At the DFT-LDA level, InGaP2 (Cm) (remark: doubtful: it includes the strain energy of another functional's geometry) shows a formation enthalpy of -0.26 eV/atom.